DFT results

formula	case	method	remark	lower limit of log10 of the uptake rate on Mo(110) over that on SiO2 (150 °C)	lower limit of log10 of the uptake rate on Mo(110) over that on SiO2 (250 °C)	upper limit of log10 of the uptake rate on Mo(110) over that on SiO2 (150 °C)	upper limit of log10 of the uptake rate on Mo(110) over that on SiO2 (250 °C)
bare Mo(110) versus amorphous SiO2 with 4.1 OH per nm²	initial uptake of Mo(CO)6 after the inhibitor butanoic acid (100 Pa; a layer with a one-molecule gap in each cell wherever it stays), precursor at 10 Pa	transition-state theory on rev-vdW-DF2//r2SCAN+rVV10 (no better than guessing on published processes)	this method missed its lab check on sticking probabilities; first steps on ideal surfaces, not a film's selectivity; one patch of a glass that a learned potential made; the limits are for a further step that takes 1 s or no time; the slab has a lower form; this approach missed its lab check on selectivity; uptake on Mo(110) is rough; uptake on SiO2 is rough	5.8	1.7	11.1	8.2